First-principles data

According to ωB97X-D3(BJ), the SiHCl₃ + CH₃CH₂OH → SiCl₃OCH₂CH₃ + H₂ protolysis transition state in the gas phase (via the spin-singlet route) has a hydrogen–hydrogen separation in the developing bond of 1.11 angstrom and a MBO of the forming H–H bond of 0.37.